- gas-phase dissociation NiCl2(py) → NiCl2 + pyridine, py: pyridine: r2SCAN-D4//ωB97X-D3(BJ) (remark: not checked against measurements) BDE(0 K) 1.37 eV